DFT results

[MACE-MPA-0 (machine-learned potential)] Hf₃Ir₂RhAl₃ (P6̄2m): E_f = -0.92 eV atom⁻¹
[LC-ωPBE] NbCl₃I (C2/m), Te substituting for Cl (2-fold site), 1 out of 18: calculated energy gap between occupied and unoccupied states = 5.546 eV, total spin moment ms of the cell = 1 μB, maximum atom-resolved spin moment = 0.715 μB